Computed values

At the r2SCAN level, TiMnFeSb (F-43m) shows a mean Bader basin volume V_Bader of Ti of 11.1 Å³, a mean Bader basin volume V_Bader of Mn of 13.7 Å³, a mean Bader basin volume V_Bader of Fe of 14.1 Å³ and a mean Bader basin volume V_Bader of Sb of 22.2 Å³.

According to r²SCAN+U+rVV10, MnOF2 (C2/m) has a mean Bader basin volume V_Bader of Mn of 10.7 Å³, a mean Bader basin volume V_Bader of O of 15.6 Å³ and a mean Bader basin volume V_Bader of F of 15.2 Å³.